1. Rh2O3(II)-type iron(III) oxide (Pbcn): r2SCAN+U electron mass (along c) 6.3 m_e, electron mass (along b) 6.3 m_e, electron mass (along a) 6.6 m_e
2. La2RhIr3Si4 (P-4m2): DFT-r2SCAN interband ε2 (3 eV) 12, interband ε2 (5 eV) 8.4
3. Fe(VO)2(PO4)2 (P21/c): r2SCAN+U volume 11.5 Å³ per atom
4. PmMnO3 (Pnma): r2SCAN+U mean Bader charge (Pm) 2.21 e, mean Bader charge (Mn) 1.79 e, mean Bader charge (O) -1.33 e